Simulation summary

r2SCAN meta-GGA gives ZnMn₃N₂ in P6₃/mmc a maximum ρλ over the transport axes of 33.3 ×10⁻¹⁶ Ω m².